When the Σ3 (111)[1-10] symmetric tilt CSL boundary in CsCl-type RhAl with Rh substituted by W (A = 0.61 nm² per solute) is calculated with GGA-PBEsol (remark: not checked against measurements), the segregation energy at the most stable site, relative to a substitutional site in bulk RhAl (negative = favorable segregation) is -0.84 eV.